- Ba4P2O [I4/mmm], (112) surface, ending in half a plane of Ba over Ba: r²SCAN+rVV10 tensile surface stress averaged over directions 0.4 N/m
- MgTeO4 [P2/c], Mg on Te's site: r²SCAN with HSE06 band edges (remark: further charges may be stable) transition level above valence band (0/-1) 1.49 eV, transition level below conduction band (0/-1) 2.13 eV, transition level above valence band (-1/-2) 2.19 eV, transition level below conduction band (-1/-2) 1.42 eV
- SnCdCu2Se2S2 [C2, No. 5], In(Cd): HSE06 transition level above valence band (+1/0) 0.86 eV, transition level below conduction band (+1/0) 0.00 eV
- hexagonal lanthanum oxide, nearest-neighbor Vac(La)–N(O) pair: PBE0 (remark: N_O–v_La(+4) may not be converged; N_O(+4) may not be converged; the host may rearrange around v_La(0)) binding energy (positive if they attract) (N_O(+4) + v_La(0) → N_O–v_La(+4)) 5.05 eV
- LiCl·H2O [Cmcm, No. 63], Cl(i): r²SCAN with HSE06 band edges unpaired electrons (charge +1) 0.00, unpaired electrons (charge 0) 1, unpaired electrons (charge -1) 0.00
- As2SeS2 [P2_1/c, No. 14], F(Se): HSE06 transition level above valence band (+1/0) 1.10 eV, transition level below conduction band (+1/0) 0.69 eV, transition level above valence band (0/-1) 1.38 eV, transition level below conduction band (0/-1) 0.41 eV
- InGaBr4 [P2/c], (010) surface, ending in In over 2 Br and 4 Br: r²SCAN+rVV10 outer atoms move out from slab middle (In) -0.41 Å
- CaBa2Te3 [P-3m1, No. 164], K(Ba): r²SCAN+rVV10 with HSE06 band edges (remark: further charges may be stable) emission width at 300 K (electron capture at charge 0) 0.32 eV
- CuAsO4 [C2/m, No. 12]: r²SCAN+rVV10 layer electron affinity 7.39 eV, layer thickness between outermost nuclei 2.27 Å, layer spacing in the crystal 4.65 Å, shortest contact between layers 2.91 Å
- (100)-oriented IrUSi3 surface [I4mm, No. 107], top layer IrUSi3, then IrUSi3: r2SCAN tensile surface stress averaged over directions 2.6 N/m
- (110)-oriented BaSi6ON8 surface [Imm2, No. 44], top layer half a layer of Ba, then N, from the bulk band edges: r2SCAN ionization potential 5.0 eV
- (010)-oriented SnCuF6 surface [P-1, No. 2], top layer F, then 2 F, from the bulk band edges: r2SCAN electron affinity 7.3 eV